We ran BEEF-vdW on orthorhombic PbO2 (Pnma) (+3% uniaxial strain along [010]) (remark: doubtful: the average over energy may be far from the value at the Fermi level itself, and can even change the other way) and found that its density of electronic states g(E) within roughly 0.4 eV on either side of the Fermi level is 0.563 states/eV per atom.
We ran PBEsol+SOC on CuPt-ordered Ga2PAs (R3m) (at 1.5 GPa) and found that its harmonic average of the effective mass of holes over crystal directions is 0.145 m0.